LAK predicts that Ta2NaCsO6 (P4/mmm) (remark: doubtful: it includes the strain energy of another functional's geometry) has a heat of formation of -2.83 eV atom⁻¹.
rSCAN predicts that Ti2LaNaS6 (Amm2) has a heat of formation of -1.61 eV atom⁻¹.
SCAN predicts that TiGeO4 (Cmmm) has a heat of formation of -2.64 eV atom⁻¹.
r²SCAN+rVV10 gives HFeO2 (C2/c) (remark: doubtful: it includes the strain energy of another functional's geometry) a heat of formation of -1.44 eV atom⁻¹. As measured, HFeO2 (goethite (α), Pnma) has a formation enthalpy of -559.3 kJ/mol (298 K).
SevenNet-0 (machine-learned potential) gives LaLiO2 (P3m1) a heat of formation of -2.73 eV atom⁻¹.
DFT-PBE predicts that Zr2HfGeS8 (P-4m2) has a heat of formation of -0.98 eV atom⁻¹.
PBE+D3(BJ) gives Al3As2Sb (I-4m2) a heat of formation of -0.28 eV atom⁻¹.
r²SCAN+rVV10 predicts that Sn2HfSiO8 (P2) has a heat of formation of -2.57 eV atom⁻¹.
SevenNet-0 (machine-learned potential) gives HfPbBa2O6 (P4/mmm) a heat of formation of -2.57 eV atom⁻¹.
DFT (LDA) gives TaNSe (P21/c) a heat of formation of -0.93 eV atom⁻¹.
MS2 predicts that Sn2CdPb3S6 (Cmmm) (remark: doubtful: it includes the strain energy of another functional's geometry) has a heat of formation of -0.48 eV atom⁻¹.
DFT-PBE predicts that ZrNaS2 (R3m) has a heat of formation of -1.51 eV atom⁻¹.
DFT-PBE gives Pt3SnSSe7 (Pm) (remark: doubtful: it includes the strain energy of another functional's geometry) a heat of formation of -0.34 eV atom⁻¹.
DFT-PBE gives ZnCd2MgS4 (I-4) a heat of formation of -0.87 eV atom⁻¹.
DFT-PBE gives PbLa2SnO6 (R3) a heat of formation of -2.39 eV atom⁻¹.
DFT-PBE predicts that FeCuC2O6 (R-3) has a heat of formation of -1.14 eV atom⁻¹.
DFT (r2SCAN) gives Al2AsSb (P-4m2) a heat of formation of -0.41 eV atom⁻¹.
DFT-PBEsol gives MnK6Se4 (P63mc) (ferromagnetically ordered) a heat of formation of -1.02 eV atom⁻¹.
revTPSS predicts that AlScN2 (Cm) (remark: doubtful: it includes the strain energy of another functional's geometry) has a heat of formation of -1.48 eV atom⁻¹.
DFT-PBE gives Pb3HgS3Se (Pm) (remark: doubtful: it includes the strain energy of another functional's geometry) a heat of formation of -0.36 eV atom⁻¹.
DFT-PBEsol predicts that MnZnS2 (P3m1) (remark: doubtful: it includes the strain energy of another functional's geometry) has a heat of formation of -0.58 eV atom⁻¹.
DFT-PBE predicts that Al2ScLaO6 (I-42m) has a heat of formation of -3.19 eV atom⁻¹.
DFT (LDA) predicts that Pb2Si3C3Sn2 (P3m1) (remark: doubtful: it includes the strain energy of another functional's geometry) has a heat of formation of 0.38 eV atom⁻¹.
PBE+D3(BJ) predicts that Ti2ZrS4Se2 (P3m1) has a heat of formation of -1.38 eV atom⁻¹.